Simulation summary

| compound | space group | system | method | result |
|---|---|---|---|---|
| tetragonal ScNbGe | P4/nmm | - | r²SCAN | volume 19.0 Å³/atom |
| orthorhombic Pd2Te | Pnma | - | r²SCAN | magnetic moment 0.00 μB/atom |
| tetragonal ordered Ga0.5Al0.5Sb | P-4m2 | temperature: 300, mass of: Ga, mass: 27.0 | Boltzmann equation in r²SCAN, with Ga's mass set to 27 | mean lattice thermal conductivity at 300 K by the Boltzmann equation in r2SCAN, with one element's mass changed 48.79 W/(m K); lattice thermal conductivity in its best direction at 300 K by the Boltzmann equation in r2SCAN, with one element's mass changed 49.71 W/(m K); lattice thermal conductivity in its worst direction at 300 K by the Boltzmann equation in r2SCAN, with one element's mass changed 46.95 W/(m K); ratio of the best direction's lattice thermal conductivity to the worst's at 300 K by the Boltzmann equation in r2SCAN, with one element's mass changed 1.06; mean lattice thermal conductivity with one isotope of each element at 300 K by the Boltzmann equation in r2SCAN, with one element's mass changed 50.87 W/(m K); mean width of the phonons, as a share of their frequency, at 300 K by the Boltzmann equation in r2SCAN, with one element's mass changed 0.21 % |
| orthorhombic SrCd3O4 | Cmmm | - | Boltzmann equation in r²SCAN | mean width of the phonons, as a share of their frequency, in r2SCAN at 300 K 8.1 % |